First-principles data

DFT-PBEsol run on Mg2BeTe3 in Cc finished: wavenumber of the lowest-lying optical phonon at the Brillouin zone centre (negative if imaginary) = 44.53 cm⁻¹
r2SCAN+D3(BJ) run on Nb2Ru in P-3m1 finished: formation enthalpy = -0.3 eV atom⁻¹
GLLB-SC run on Ga2BP3 in P3m1 (remark: doubtful) finished: electron effective mass = 0.26 m0
r2SCAN+D3(BJ) run on Ti2WMoS2Se6 in Pmm2, -2% biaxial strain in the (010) plane finished: longest W bond length in the first coordination shell = 2.518 Å, strain along the (010) plane normal = 0.965 %